Computed values

Crystal, Space group, System, Theory, Remark, Specific surface energy [J/m2], experiment
fluorite calcium fluoride (331) surface, -, -, r²SCAN, -, 0.65, CaF2 (Fm-3m): surface energy 0.45 J/m² (experimental)
orthorhombic Sc2Ni3Ge5 (010) surface, "Cmc21, no. 36", nonmagnetic calculation, r²SCAN, -, 0.90, -
monoclinic AgZnB4C16N16 (112) surface, "C2/m, no. 12", -, r2SCAN+rVV10, -, 0.22, -
PdSe, P42/m, (120) surface, r2SCAN+rVV10, -, 0.93, -
trigonal HfAl4C4 (0001) surface, "P-3m1, no. 164", -, LDA, -, 1.31, -
cubic ZrNi4Zn (210) surface, "F-43m, no. 216", nonmagnetic calculation, RPBE, -, 1.86, -
rhombohedral Ba2BiSbO6 (0001) surface, -, -, r²SCAN, perhaps lowered by a distortion, 0.77, -
tetragonal PbTiO4 (110) surface, "I41md, no. 109", -, r²SCAN, -, 0.83, -
tetragonal Hf2Ni2Pd (001) surface, "I4/mmm, no. 139", nonmagnetic calculation, r²SCAN, -, 1.89, -
rhombohedral Sr14Sn3As12 (10-11) surface, "R3, no. 146", -, r²SCAN, -, 0.69, -
cubic perovskite caesium cadmium bromide (211) surface, -, -, r2SCAN+rVV10, -, 0.28, -
CdZn7In8P8S8, P1, (111) surface, r²SCAN, -, 0.69, -
orthorhombic magnesium metaborate (001) surface, "Pbcn, no. 60", -, r²SCAN, -, 0.65, -
rhombohedral indium(III) fluoride (02-21) surface, "R-3c, no. 167", -, r²SCAN, -, 0.78, -
monoclinic BaPd2S4 (10-2) surface, "P21/m, no. 11", -, r²SCAN, -, 0.65, -
orthorhombic ZrPdSb (013) surface, "Pnma, no. 62", -, r²SCAN, -, 1.23, -
monoclinic VS3 (001) surface, "P21/m, no. 11", -, r2SCAN+rVV10, -, 0.18, -
Pb24Ti7SnO40, P1, (100) surface, r²SCAN, -, 0.38, -
ζ-V4C3 (10-17) surface, -, -, r²SCAN, -, 1.93, -
K2UF6, P-62m, (10-11) surface, r2SCAN+rVV10, may be polar, 0.59, -
monoclinic Ni3IrSi4 (011) surface, "Pm, no. 6", nonmagnetic calculation, r²SCAN, -, 1.72, -
tetragonal Be2PbGeP4 (123) surface, "I-4, no. 82", -, r²SCAN, may be polar, 0.90, -
orthorhombic Y6CoTe2 (031) surface, "Amm2, no. 38", -, r²SCAN, -, 0.79, -
orthorhombic Fe5Sn (100) surface, "Cmmm, no. 65", -, r²SCAN, -, 1.60, -